Calculated properties

Fe3In2B2 (Cmmm) by DFT (PBEsol) -> average DOS within approximately ±0.2 eV of the Fermi level 0.741 states/eV per atom, degree of spin polarisation around EF -49.07 %, largest on-site spin moment 2.196 μ_B
TiWS3Se (R3m) by HISS -> average DOS within approximately ±0.2 eV of the Fermi level 0.178 states/eV per atom
RuNiPtIn (F-43m) by DFT (PBEsol) -> average DOS within approximately ±0.2 eV of the Fermi level 1.242 states/eV per atom, Fermi-surface average of vF 1.728 10⁵ m/s, degree of spin polarisation around EF -29.99 %, largest on-site spin moment 0.881 μ_B
CoZn6Pd (P4/mmm), at 15 GPa by DFT-LDA -> average DOS within approximately ±0.2 eV of the Fermi level 0.466 states/eV per atom
Pd3Pt2Ni3 (R3m), at 16 GPa by DFT (r2SCAN) -> average DOS within approximately ±0.2 eV of the Fermi level 0.624 states/eV per atom, degree of spin polarisation around EF -35.64 %, largest on-site spin moment 1.024 μ_B
CoInRu4 (Pm) by DFT (PBEsol) -> average DOS within approximately ±0.2 eV of the Fermi level 1.204 states/eV per atom, degree of spin polarisation around EF -5.97 %, largest on-site spin moment 0.444 μ_B
Hf2Se3 (C2/m), on the lattice of Hf2S3 by DFT (PBEsol) -> average DOS within approximately ±0.2 eV of the Fermi level 0.384 states/eV per atom, isotropic shear modulus μ (Hill approximation) 65.19 GPa, Young's modulus (Voigt–Reuss–Hill average) 168.3 GPa, Voigt-Reuss-Hill Poisson ratio ν_VRH 0.291, polycrystalline longitudinal sound velocity 4.619 km/s, transverse sound velocity vt of the polycrystalline aggregate 2.509 km/s
Zr3TaGa2 (P-3m1) by DFT (PBEsol) -> average DOS within approximately ±0.2 eV of the Fermi level 0.777 states/eV per atom
TiSi2-type TiGe2 by hybrid DFT (HSE06) -> average DOS within approximately ±0.2 eV of the Fermi level 0.272 states/eV per atom
TaPd (P4/mmm) by SCAN -> average DOS within approximately ±0.2 eV of the Fermi level 0.704 states/eV per atom, Fermi-surface average of vF 5.613 10⁵ m/s
TiBi2FeO6 (R-3) by vdW-DF-C09 -> average DOS within approximately ±0.2 eV of the Fermi level 0.389 states/eV per atom, degree of spin polarisation around EF -94.94 %, largest on-site spin moment 3.561 μ_B
PdCu (R-3m) by DFT (r2SCAN) -> average DOS within approximately ±0.2 eV of the Fermi level 0.443 states/eV per atom, Fermi-surface average of vF 6.589 10⁵ m/s, energy relative to the CsCl-type phase 38.81 meV/atom